The complex formed by a H interstitial defect and an Y dopant on a Hf site in baddeleyite-type HfO2 (charge -1, spin 1/2, about C1 symmetry, nucleus: Hf with 7 O at 2.05 to 2.24 Å, 3.54 Å from the atom with the most spin) was studied in DD-PBE0 on HSE06 geometries (remark: this charge is never the stable one), where its site spin magnetisation (Voronoi-cell integration) equals 0.011 electrons.